Relaxed structures from a DFT study of SiH3N(CH3)2 adsorbed on Co/Si-terminated CoSi(100) precovered with 3.4 CH2CHCH2 per nm²

They can include metastable forms and reference structures, such as a clean host or a free molecule. Learned potentials proposed many of the starting structures, and made any amorphous part.

A slab (C14Co48H29NSi49), relaxed in rev-vdW-DF2 with the first 48 atoms held:
141
Lattice="12.4992 0 0 -3.1248 9.3744 0 0 0 27.5" pbc="T T F"
Co 0 2.219 6
Co 6.25 2.219 6
Co 3.125 5.344 6
Co 9.374 5.344 6
Co 0 8.469 6
Co 6.25 8.469 6
Si 0.983 0 6.055
Si 7.232 0 6.055
Si 4.107 3.125 6.055
Si 10.357 3.125 6.055
Si 0.983 6.25 6.055
Si 7.232 6.25 6.055
Si 4.687 0.58 6.874
Si 10.937 0.58 6.874
Co 2.468 1.562 6.929
Co 8.718 1.562 6.929
Si 1.562 3.704 6.874
Si 7.812 3.704 6.874
Co -0.657 4.687 6.929
Co 5.593 4.687 6.929
Si -1.562 6.829 6.874
Si 4.687 6.829 6.874
Co 2.468 7.812 6.929
Co 8.718 7.812 6.929
Co 4.687 2.468 8.21
Co 10.937 2.468 8.21
Co 1.562 5.593 8.21
Co 7.812 5.593 8.21
Co -1.562 8.718 8.21
Co 4.687 8.718 8.21
Si 0.58 1.562 8.264
Si 6.829 1.562 8.264
Si 3.704 4.687 8.264
Si 9.954 4.687 8.264
Si 0.58 7.812 8.264
Si 6.829 7.812 8.264
Co 5.344 0 9.138
Co 11.594 0 9.138
Si 3.125 0.983 9.084
Si 9.374 0.983 9.084
Co 2.219 3.125 9.138
Co 8.469 3.125 9.138
Si 0 4.107 9.084
Si 6.25 4.107 9.084
Co -0.906 6.25 9.138
Co 5.344 6.25 9.138
Si 3.125 7.232 9.084
Si 9.374 7.232 9.084
Co 0.03 2.22 10.418
Co 6.254 2.228 10.409
Co 3.156 5.355 10.42
Co 9.39 5.372 10.412
Co 0.009 8.484 10.424
Co 6.271 8.467 10.423
Si 4.108 3.112 10.504
Si 10.366 3.141 10.453
Si 7.234 6.249 10.507
Si 0.989 6.271 10.467
Si -2.137 9.366 10.51
Si 4.096 9.356 10.482
Si 4.695 0.552 11.323
Si 10.969 0.574 11.296
Co 8.698 1.567 11.274
Si 1.592 3.685 11.29
Si 7.836 3.677 11.289
Co -0.667 4.701 11.295
Si 4.726 6.77 11.323
Co 2.464 1.533 11.414
Co 5.624 4.628 11.393
Si -1.56 6.81 11.354
Co 2.462 7.786 11.383
Co 8.698 7.815 11.385
Co 10.999 2.499 12.529
Co 1.608 5.593 12.526
Co 4.705 2.434 12.585
Co 7.849 5.514 12.585
Co 4.684 8.648 12.565
Co -1.574 8.657 12.619
Si 0.586 1.509 12.839
Si 3.724 4.643 12.811
Si 9.978 4.711 12.802
Si 6.851 1.526 12.861
Si 6.846 7.72 12.879
Si 0.57 7.764 12.872
Si 9.367 0.81 13.261
Si 0.109 4.035 13.37
Co 11.467 0.028 13.541
Co 8.669 2.953 13.51
Co 2.19 3.113 13.528
Co 5.396 6.087 13.501
Co 2.253 9.297 13.48
Si 3.224 0.837 13.618
Si 6.448 3.879 13.63
Co -0.839 6.058 13.587
Si 3.248 7.08 13.592
Si 9.335 7.247 13.635
H 8.564 3.611 14.84
Si 9.961 2.368 15.303
C 5.923 0.33 15.437
C 2.773 2.558 15.433
C 2.671 7.154 15.426
C 2.062 8.512 15.415
H 1.628 0.704 15.532
C 2.654 1.072 15.457
H 11.152 3.256 15.502
C 1.756 3.521 15.517
C 6.028 3.988 15.494
C 5.152 5.192 15.452
C -1.871 5.924 15.459
C 5.734 6.458 15.49
C 9.446 6.829 15.502
H 7.008 0.313 15.569
N 10.861 0.739 15.616
H 3.791 2.919 15.571
H 10.428 4.868 15.626
C -0.562 6.385 15.61
H 1.91 6.392 15.597
H 5.943 8.998 15.566
H 4.09 5.078 15.674
H 6.804 6.512 15.668
H 1.021 8.562 15.714
H 5.438 1.233 15.806
H 0.748 3.263 15.845
H 2.044 4.543 15.763
H 5.165 7.316 15.825
H 5.563 3.093 15.919
H 8.563 6.326 15.914
H -0.417 7.437 15.86
H 0.194 5.697 15.985
H 6.957 4.183 16.052
H 9.654 7.744 16.073
H 3.451 7.047 16.191
H 3.266 0.621 16.253
H 0.165 1.653 16.261
C 6.777 9.193 16.251
H 7.273 8.247 16.493
C 11.888 0.994 16.644
H 9.251 2.411 16.643
H 12.35 0.048 16.966
H 9.498 0.253 17.186
H 11.432 1.466 17.537

A slab (C14Co48H29NSi49), relaxed in rev-vdW-DF2 with the first 48 atoms held:
141
Lattice="12.4992 0 0 -3.1248 9.3744 0 0 0 27.5" pbc="T T F"
Co 0 2.219 6
Co 6.25 2.219 6
Co 3.125 5.344 6
Co 9.374 5.344 6
Co 0 8.469 6
Co 6.25 8.469 6
Si 0.983 0 6.055
Si 7.232 0 6.055
Si 4.107 3.125 6.055
Si 10.357 3.125 6.055
Si 0.983 6.25 6.055
Si 7.232 6.25 6.055
Si 4.687 0.58 6.874
Si 10.937 0.58 6.874
Co 2.468 1.562 6.929
Co 8.718 1.562 6.929
Si 1.562 3.704 6.874
Si 7.812 3.704 6.874
Co -0.657 4.687 6.929
Co 5.593 4.687 6.929
Si -1.562 6.829 6.874
Si 4.687 6.829 6.874
Co 2.468 7.812 6.929
Co 8.718 7.812 6.929
Co 4.687 2.468 8.21
Co 10.937 2.468 8.21
Co 1.562 5.593 8.21
Co 7.812 5.593 8.21
Co -1.562 8.718 8.21
Co 4.687 8.718 8.21
Si 0.58 1.562 8.264
Si 6.829 1.562 8.264
Si 3.704 4.687 8.264
Si 9.954 4.687 8.264
Si 0.58 7.812 8.264
Si 6.829 7.812 8.264
Co 5.344 0 9.138
Co 11.594 0 9.138
Si 3.125 0.983 9.084
Si 9.374 0.983 9.084
Co 2.219 3.125 9.138
Co 8.469 3.125 9.138
Si 0 4.107 9.084
Si 6.25 4.107 9.084
Co -0.906 6.25 9.138
Co 5.344 6.25 9.138
Si 3.125 7.232 9.084
Si 9.374 7.232 9.084
Si 7.238 0.014 10.447
Co 0.029 2.219 10.421
Co 6.253 2.223 10.414
Co 3.14 5.34 10.406
Co 9.385 5.367 10.418
Co 0.009 8.493 10.43
Co 6.289 8.477 10.413
Si 4.101 3.1 10.506
Si 10.364 3.136 10.462
Si 7.24 6.246 10.504
Si 0.981 6.264 10.469
Si -2.139 9.364 10.54
Si 4.709 0.533 11.348
Si 10.978 0.574 11.299
Co 8.714 1.582 11.285
Si 1.586 3.674 11.303
Si 7.801 3.679 11.326
Co -0.666 4.684 11.318
Co 5.592 4.656 11.339
Si -1.545 6.805 11.332
Si 4.708 6.818 11.268
Co 2.465 7.801 11.311
Co 8.72 7.788 11.427
Co 2.473 1.515 11.453
Co 1.588 5.6 12.546
Co 4.736 8.751 12.5
Co 4.703 2.408 12.603
Co 10.988 2.499 12.557
Co 7.822 5.521 12.598
Co -1.538 8.632 12.647
Si 6.816 1.561 12.788
Si 3.729 4.6 12.796
Si 9.937 4.623 12.823
Si 6.848 7.773 12.836
Si 0.608 1.498 12.896
Si 0.597 7.785 12.934
Si 9.453 0.936 13.343
Si 0.096 4.005 13.406
Co 5.304 6.212 13.387
Si 3.206 7.052 13.367
Co 2.196 3.094 13.508
Co 8.396 9.362 13.533
Co 8.477 2.967 13.58
Si 6.244 4.073 13.645
Co -0.837 6.055 13.558
Si 9.457 7.096 13.641
Co 2.385 9.177 13.554
Si 3.324 0.83 13.704
H -1.565 5.814 14.85
H 4.59 9.122 15.143
C 4.009 7.024 15.159
C 3.698 8.499 15.222
H 5.108 6.828 15.297
C 2.707 3.617 15.45
C 8.029 8.474 15.421
C 11.781 0.35 15.543
C 2.781 1.094 15.536
C 2.031 2.39 15.488
C 7.919 3.563 15.501
C 6.432 3.779 15.544
C 8.829 7.206 15.465
C 8.511 2.29 15.571
H 3.792 3.637 15.579
H 6.953 8.401 15.617
C 2.505 9.117 15.63
H 8.542 4.431 15.72
H 2.173 4.522 15.736
Si -0.045 6.27 15.687
H 8.215 6.337 15.734
H 0.339 0.364 15.799
H 7.867 1.444 15.816
H 0.979 2.404 15.786
H 3.436 6.381 15.835
H 1.428 6.505 15.756
H 2.197 0.241 15.907
H 11.218 1.228 15.859
H 9.533 2.199 15.938
H 5.893 2.877 15.872
H 10.659 3.972 15.916
H 5.702 0.771 15.993
H 1.699 8.528 16.07
H 3.676 1.186 16.168
H 6.135 4.633 16.17
H 9.678 7.286 16.164
H -0.611 7.494 16.38
N -0.156 4.881 16.759
C -1.366 4.098 16.9
H 11.374 3.094 17.297
H 10.392 4.553 17.592
H 1.54 5.502 17.848
C 0.612 4.929 17.994
H 0.888 3.908 18.316
H 0.048 5.404 18.824

A slab (C14Co48H29NSi49), relaxed in rev-vdW-DF2 with the first 48 atoms held:
141
Lattice="12.4992 0 0 -3.1248 9.3744 0 0 0 27.5" pbc="T T F"
Co 0 2.219 6
Co 6.25 2.219 6
Co 3.125 5.344 6
Co 9.374 5.344 6
Co 0 8.469 6
Co 6.25 8.469 6
Si 0.983 0 6.055
Si 7.232 0 6.055
Si 4.107 3.125 6.055
Si 10.357 3.125 6.055
Si 0.983 6.25 6.055
Si 7.232 6.25 6.055
Si 4.687 0.58 6.874
Si 10.937 0.58 6.874
Co 2.468 1.562 6.929
Co 8.718 1.562 6.929
Si 1.562 3.704 6.874
Si 7.812 3.704 6.874
Co -0.657 4.687 6.929
Co 5.593 4.687 6.929
Si -1.562 6.829 6.874
Si 4.687 6.829 6.874
Co 2.468 7.812 6.929
Co 8.718 7.812 6.929
Co 4.687 2.468 8.21
Co 10.937 2.468 8.21
Co 1.562 5.593 8.21
Co 7.812 5.593 8.21
Co -1.562 8.718 8.21
Co 4.687 8.718 8.21
Si 0.58 1.562 8.264
Si 6.829 1.562 8.264
Si 3.704 4.687 8.264
Si 9.954 4.687 8.264
Si 0.58 7.812 8.264
Si 6.829 7.812 8.264
Co 5.344 0 9.138
Co 11.594 0 9.138
Si 3.125 0.983 9.084
Si 9.374 0.983 9.084
Co 2.219 3.125 9.138
Co 8.469 3.125 9.138
Si 0 4.107 9.084
Si 6.25 4.107 9.084
Co -0.906 6.25 9.138
Co 5.344 6.25 9.138
Si 3.125 7.232 9.084
Si 9.374 7.232 9.084
Co 0.022 2.241 10.408
Co 6.262 2.233 10.417
Co 3.148 5.351 10.407
Co 9.39 5.362 10.423
Co 0.01 8.473 10.419
Co 6.264 8.465 10.418
Si 4.113 3.138 10.49
Si 10.36 3.145 10.473
Si 0.981 6.235 10.498
Si 7.233 6.242 10.513
Si -2.148 9.372 10.491
Si 4.106 9.355 10.484
Si 4.693 0.571 11.277
Si 10.958 0.57 11.28
Co 8.715 1.547 11.297
Co 2.461 1.566 11.336
Si 1.586 3.676 11.301
Si 7.826 3.665 11.341
Si -1.553 6.806 11.318
Si 4.7 6.796 11.342
Co 2.47 7.765 11.33
Co -0.646 4.659 11.385
Co 5.601 4.667 11.357
Co 8.708 7.788 11.405
Co 10.992 2.474 12.53
Co 4.742 2.476 12.579
Co 1.601 5.51 12.57
Co 7.84 5.516 12.603
Co -1.567 8.706 12.575
Co 4.692 8.699 12.585
Si 6.846 1.553 12.803
Si 9.963 4.649 12.845
Si 3.743 4.668 12.838
Si 0.588 7.771 12.826
Si 0.603 1.548 12.867
Si 6.839 7.751 12.857
Co 2.187 9.343 13.346
Si 3.192 0.851 13.425
Si 9.456 0.877 13.369
Co 8.559 2.942 13.548
Co 5.392 6.133 13.516
Co -0.863 6.17 13.459
Co 8.435 9.361 13.471
Co 2.333 2.982 13.573
Si 0.125 3.948 13.63
Si 9.472 7.124 13.615
Si 3.13 7.195 13.581
Si 6.327 4.024 13.681
H 2.257 3.892 14.747
H 0.77 0.4 15.44
H 5.061 0.46 15.416
C 12.184 0.487 15.373
C -1.115 5.475 15.422
C 4.459 5.998 15.435
C -0.396 6.681 15.396
C 8.288 8.691 15.445
C 8.711 2.082 15.468
C 8.061 3.344 15.476
C 6.566 3.481 15.528
C -0.432 4.149 15.467
H 0.681 6.652 15.547
C 5.686 6.661 15.487
C 3.185 6.779 15.462
C 8.96 7.353 15.474
H 5.668 7.742 15.641
H 8.098 1.195 15.672
H 11.774 1.438 15.709
H 6.083 2.505 15.672
H 4.397 4.94 15.693
H 10.333 5.488 15.706
H -0.856 7.633 15.657
Si 2.747 2.365 15.764
H -1.113 3.35 15.789
H 8.641 4.216 15.797
H 2.343 6.166 15.804
H 8.301 6.545 15.806
H 7.267 8.77 15.82
H 9.732 2.022 15.854
H 6.564 6.144 15.865
H 0.442 4.152 16.135
H 9.829 7.378 16.146
H 3.27 7.676 16.091
N 3.145 0.694 16.312
H 6.218 4.168 16.312
C 4.546 0.321 16.399
H 3.86 3.174 16.375
H 1.554 2.603 16.635
H 1.508 8.635 16.675
H 5.109 0.923 17.145
C 2.462 0.273 17.541
H 1.387 0.489 17.489
H -0.532 8.562 17.691
H 2.87 0.787 18.437

A slab (C14Co48H29NSi49), relaxed in rev-vdW-DF2 with the first 48 atoms held:
141
Lattice="12.4992 0 0 -3.1248 9.3744 0 0 0 27.5" pbc="T T F"
Co 0 2.219 6
Co 6.25 2.219 6
Co 3.125 5.344 6
Co 9.374 5.344 6
Co 0 8.469 6
Co 6.25 8.469 6
Si 0.983 0 6.055
Si 7.232 0 6.055
Si 4.107 3.125 6.055
Si 10.357 3.125 6.055
Si 0.983 6.25 6.055
Si 7.232 6.25 6.055
Si 4.687 0.58 6.874
Si 10.937 0.58 6.874
Co 2.468 1.562 6.929
Co 8.718 1.562 6.929
Si 1.562 3.704 6.874
Si 7.812 3.704 6.874
Co -0.657 4.687 6.929
Co 5.593 4.687 6.929
Si -1.562 6.829 6.874
Si 4.687 6.829 6.874
Co 2.468 7.812 6.929
Co 8.718 7.812 6.929
Co 4.687 2.468 8.21
Co 10.937 2.468 8.21
Co 1.562 5.593 8.21
Co 7.812 5.593 8.21
Co -1.562 8.718 8.21
Co 4.687 8.718 8.21
Si 0.58 1.562 8.264
Si 6.829 1.562 8.264
Si 3.704 4.687 8.264
Si 9.954 4.687 8.264
Si 0.58 7.812 8.264
Si 6.829 7.812 8.264
Co 5.344 0 9.138
Co 11.594 0 9.138
Si 3.125 0.983 9.084
Si 9.374 0.983 9.084
Co 2.219 3.125 9.138
Co 8.469 3.125 9.138
Si 0 4.107 9.084
Si 6.25 4.107 9.084
Co -0.906 6.25 9.138
Co 5.344 6.25 9.138
Si 3.125 7.232 9.084
Si 9.374 7.232 9.084
Co 0.038 2.227 10.414
Co 6.261 2.242 10.432
Co 3.159 5.338 10.424
Co 9.379 5.351 10.411
Co 0.007 8.495 10.421
Co 6.268 8.464 10.406
Si 0.988 -0.001 10.498
Si 7.23 0.02 10.464
Si 4.117 3.108 10.545
Si 10.36 3.141 10.45
Si 7.231 6.223 10.505
Si 0.989 6.262 10.459
Si 4.706 0.558 11.332
Si 10.951 0.566 11.274
Co 8.713 1.557 11.311
Si 1.609 3.689 11.3
Co -0.661 4.705 11.287
Si -1.572 6.801 11.337
Si 4.721 6.8 11.283
Co 2.449 7.819 11.31
Co 8.709 7.784 11.341
Co 2.48 1.529 11.441
Si 7.834 3.667 11.355
Co 5.608 4.644 11.449
Co 10.98 2.49 12.5
Co 1.615 5.617 12.546
Co 4.712 8.719 12.53
Co 7.829 5.553 12.612
Co -1.578 8.654 12.585
Co 4.719 2.369 12.664
Si 0.587 1.514 12.816
Si 9.952 4.7 12.818
Si 6.843 7.731 12.792
Si 0.549 7.781 12.833
Si 6.867 1.525 12.942
Si 3.736 4.593 12.875
Si 0.084 4.036 13.334
Si 3.22 7.115 13.344
Si 9.43 0.81 13.381
Co 8.414 9.338 13.401
Co 2.148 3.083 13.534
Co -0.829 6.074 13.544
Co 5.299 6.218 13.52
Co 8.626 2.956 13.553
Si 9.381 7.194 13.648
Co 2.286 9.197 13.582
Si 3.232 0.805 13.688
Si 6.444 3.966 13.718
H 2.315 8.245 14.78
C 10.203 0.816 15.175
C 9.954 2.304 15.239
H 10.855 2.921 15.185
H 11.288 0.559 15.327
C 2.42 0.904 15.448
C 1.672 2.2 15.398
C 5.918 5.865 15.468
C -1.661 6.018 15.502
C -0.371 6.569 15.491
C 4.709 6.569 15.508
C 9.586 6.844 15.546
H 1.746 0.048 15.583
H 0.589 2.162 15.562
C 8.758 2.914 15.634
C 2.323 3.435 15.559
C 5.981 4.376 15.555
H 6.846 6.42 15.615
H -0.227 7.64 15.649
H 4.712 7.636 15.746
Si 5.834 0.456 15.75
H 5.001 3.961 15.808
H 10.734 4.964 15.77
H 0.471 5.948 15.796
H 3.808 6.023 15.805
H 9.595 0.209 15.86
H 3.372 3.424 15.857
H 1.761 4.316 15.877
H 7.317 0.278 15.984
H 5.551 1.9 15.988
H 8.805 3.945 15.993
H 8.741 6.291 15.977
H 7.958 2.303 16.053
H 9.717 7.783 16.106
H 3.176 0.875 16.245
H 6.71 4.013 16.289
H 2.158 7.117 16.612
N 1.899 9.134 17.147
C 2.068 7.742 17.51
H 4.598 1.637 18.013
H 1.195 7.378 18.082
H 2.973 7.57 18.132
C 4.773 0.593 18.312
H 3.878 0.235 18.854
H 5.62 0.585 19.031

A slab (C14Co48H29NSi49), relaxed in rev-vdW-DF2 with the first 48 atoms held:
141
Lattice="12.4992 0 0 -3.1248 9.3744 0 0 0 27.5" pbc="T T F"
Co 0 2.219 6
Co 6.25 2.219 6
Co 3.125 5.344 6
Co 9.374 5.344 6
Co 0 8.469 6
Co 6.25 8.469 6
Si 0.983 0 6.055
Si 7.232 0 6.055
Si 4.107 3.125 6.055
Si 10.357 3.125 6.055
Si 0.983 6.25 6.055
Si 7.232 6.25 6.055
Si 4.687 0.58 6.874
Si 10.937 0.58 6.874
Co 2.468 1.562 6.929
Co 8.718 1.562 6.929
Si 1.562 3.704 6.874
Si 7.812 3.704 6.874
Co -0.657 4.687 6.929
Co 5.593 4.687 6.929
Si -1.562 6.829 6.874
Si 4.687 6.829 6.874
Co 2.468 7.812 6.929
Co 8.718 7.812 6.929
Co 4.687 2.468 8.21
Co 10.937 2.468 8.21
Co 1.562 5.593 8.21
Co 7.812 5.593 8.21
Co -1.562 8.718 8.21
Co 4.687 8.718 8.21
Si 0.58 1.562 8.264
Si 6.829 1.562 8.264
Si 3.704 4.687 8.264
Si 9.954 4.687 8.264
Si 0.58 7.812 8.264
Si 6.829 7.812 8.264
Co 5.344 0 9.138
Co 11.594 0 9.138
Si 3.125 0.983 9.084
Si 9.374 0.983 9.084
Co 2.219 3.125 9.138
Co 8.469 3.125 9.138
Si 0 4.107 9.084
Si 6.25 4.107 9.084
Co -0.906 6.25 9.138
Co 5.344 6.25 9.138
Si 3.125 7.232 9.084
Si 9.374 7.232 9.084
Co 0.021 2.243 10.419
Co 6.27 2.243 10.418
Co 3.143 5.347 10.417
Co 9.393 5.348 10.416
Co 0.013 8.468 10.416
Co 6.262 8.469 10.417
Si 4.111 3.146 10.489
Si 10.361 3.146 10.488
Si 0.981 6.23 10.502
Si 7.23 6.231 10.5
Si -2.142 9.367 10.482
Si 4.107 9.367 10.482
Si 4.7 0.575 11.264
Si 10.95 0.576 11.266
Co 2.476 1.554 11.313
Co 8.725 1.555 11.311
Si 1.584 3.669 11.349
Si 7.832 3.671 11.346
Si -1.553 6.802 11.34
Si 4.694 6.803 11.34
Co 2.472 7.761 11.323
Co 8.721 7.763 11.322
Co -0.653 4.677 11.373
Co 5.593 4.68 11.374
Co 4.755 2.491 12.568
Co 11.005 2.492 12.568
Co 1.594 5.532 12.602
Co 7.841 5.532 12.597
Co -1.558 8.713 12.57
Co 4.691 8.716 12.571
Si 0.611 1.559 12.821
Si 6.86 1.561 12.821
Si 0.588 7.763 12.821
Si 6.837 7.766 12.821
Si 3.719 4.668 12.874
Si 9.969 4.668 12.867
Co 2.197 9.346 13.316
Co 8.443 9.348 13.321
Si 3.237 0.875 13.403
Si 9.483 0.88 13.402
Co -0.854 6.159 13.52
Co 5.39 6.168 13.524
Co 2.308 2.957 13.575
Co 8.553 2.964 13.57
Si 3.148 7.2 13.568
Si 9.396 7.199 13.556
Si 0.054 4.038 13.675
Si 6.298 4.043 13.673
C 2.498 2.234 15.545
C 8.749 2.264 15.543
C 1.748 3.429 15.501
C 0.246 3.476 15.523
C 6.488 3.49 15.523
C 7.99 3.451 15.496
C -1.736 6.202 15.485
C 4.515 6.235 15.498
C -0.448 6.754 15.472
C 5.808 6.774 15.472
C 9.52 7.041 15.467
C 3.274 7.08 15.49
H -0.188 2.469 15.63
H 6.057 2.482 15.637
H -0.331 7.837 15.573
H 5.934 7.856 15.563
H 8.493 4.391 15.743
H 1.973 1.3 15.78
H 8.237 1.326 15.791
H 2.257 4.364 15.755
H 4.385 5.187 15.781
H 10.638 5.154 15.769
H 0.397 6.164 15.828
H 6.648 6.179 15.829
H 3.539 2.272 15.875
H 9.793 2.32 15.861
H 8.66 6.551 15.936
H 9.674 8.026 15.928
H 3.432 8.072 15.938
H 2.415 6.595 15.971
H -0.158 4.138 16.305
H 6.086 4.156 16.301
H 11.224 0.169 16.44
C 10.878 0.263 17.496
H 6.694 9.344 17.525
H -2.017 9.126 17.598
H 10.943 1.334 17.765
H 8.252 6.118 18.194
N 8.529 8.839 18.423
C -2.585 9.255 18.542
H 0.599 0.95 18.815
Si 7.966 7.329 19.041
H 6.483 7.43 19.179
H -2.073 8.674 19.322
H 8.632 7.099 20.357

A slab (C14Co48H29NSi49), relaxed in rev-vdW-DF2 with the first 48 atoms held:
141
Lattice="12.4992 0 0 -3.1248 9.3744 0 0 0 27.5" pbc="T T F"
Co 0 2.219 6
Co 6.25 2.219 6
Co 3.125 5.344 6
Co 9.374 5.344 6
Co 0 8.469 6
Co 6.25 8.469 6
Si 0.983 0 6.055
Si 7.232 0 6.055
Si 4.107 3.125 6.055
Si 10.357 3.125 6.055
Si 0.983 6.25 6.055
Si 7.232 6.25 6.055
Si 4.687 0.58 6.874
Si 10.937 0.58 6.874
Co 2.468 1.562 6.929
Co 8.718 1.562 6.929
Si 1.562 3.704 6.874
Si 7.812 3.704 6.874
Co -0.657 4.687 6.929
Co 5.593 4.687 6.929
Si -1.562 6.829 6.874
Si 4.687 6.829 6.874
Co 2.468 7.812 6.929
Co 8.718 7.812 6.929
Co 4.687 2.468 8.21
Co 10.937 2.468 8.21
Co 1.562 5.593 8.21
Co 7.812 5.593 8.21
Co -1.562 8.718 8.21
Co 4.687 8.718 8.21
Si 0.58 1.562 8.264
Si 6.829 1.562 8.264
Si 3.704 4.687 8.264
Si 9.954 4.687 8.264
Si 0.58 7.812 8.264
Si 6.829 7.812 8.264
Co 5.344 0 9.138
Co 11.594 0 9.138
Si 3.125 0.983 9.084
Si 9.374 0.983 9.084
Co 2.219 3.125 9.138
Co 8.469 3.125 9.138
Si 0 4.107 9.084
Si 6.25 4.107 9.084
Co -0.906 6.25 9.138
Co 5.344 6.25 9.138
Si 3.125 7.232 9.084
Si 9.374 7.232 9.084
Co 0.021 2.243 10.417
Co 6.27 2.243 10.418
Co 3.143 5.347 10.417
Co 9.391 5.347 10.417
Co 0.012 8.469 10.416
Co 6.261 8.468 10.416
Si 4.112 3.147 10.489
Si 10.361 3.146 10.487
Si 0.981 6.231 10.499
Si 7.23 6.231 10.501
Si -2.143 9.368 10.48
Si 4.106 9.367 10.481
Si 4.699 0.577 11.265
Si 10.948 0.575 11.264
Co 2.475 1.555 11.311
Co 8.723 1.555 11.311
Si 1.583 3.67 11.347
Si 7.832 3.671 11.348
Si -1.557 6.805 11.337
Si 4.694 6.804 11.34
Co 2.471 7.762 11.323
Co 8.72 7.762 11.322
Co -0.655 4.68 11.371
Co 5.594 4.68 11.375
Co 4.754 2.492 12.569
Co 11.002 2.49 12.564
Co 1.591 5.531 12.599
Co 7.841 5.532 12.602
Co -1.56 8.717 12.568
Co 4.69 8.716 12.57
Si 0.61 1.559 12.817
Si 6.86 1.56 12.821
Si 0.586 7.766 12.816
Si 6.836 7.764 12.819
Si 3.718 4.667 12.873
Si 9.967 4.668 12.868
Co 2.195 9.346 13.316
Co 8.445 9.346 13.316
Si 3.235 0.877 13.402
Si 9.484 0.877 13.402
Co -0.861 6.17 13.514
Co 5.389 6.168 13.524
Co 2.305 2.958 13.573
Co 8.556 2.961 13.573
Si 3.148 7.198 13.566
Si 9.399 7.198 13.566
Si 0.046 4.043 13.662
Si 6.3 4.042 13.673
C 2.475 2.24 15.549
C 8.748 2.244 15.544
C 1.728 3.435 15.499
C 7.999 3.44 15.498
C 0.226 3.488 15.508
C 6.496 3.488 15.523
C -1.733 6.229 15.484
C 4.508 6.228 15.496
C -0.438 6.765 15.459
C 5.798 6.773 15.474
C 3.263 7.066 15.487
C 9.526 7.074 15.489
H -0.213 2.483 15.614
H 6.06 2.483 15.637
H -0.307 7.846 15.566
H 5.921 7.855 15.571
H 8.509 4.375 15.749
H 1.949 1.306 15.778
H 8.225 1.311 15.785
H 2.237 4.369 15.756
H 4.381 5.179 15.777
H 10.638 5.179 15.76
H 0.398 6.161 15.809
H 6.641 6.18 15.827
H 3.515 2.276 15.884
H 9.791 2.284 15.869
H 3.41 8.054 15.949
H 9.688 8.064 15.943
H 2.405 6.572 15.957
H 8.668 6.587 15.968
H -0.17 4.159 16.285
H 6.096 4.155 16.3
H 10.392 3.811 18.067
H 0.08 2.775 18.344
H 10.18 5.539 18.449
H 1.692 6.411 18.444
H -0.56 7.404 18.548
N -0.358 4.808 18.692
C 10.7 4.62 18.755
H 1.468 3.763 18.856
C 0.391 3.599 19.011
Si 0.342 6.344 19.081
H 10.346 4.341 19.769
H 0.237 3.262 20.056
H 0.534 6.585 20.553
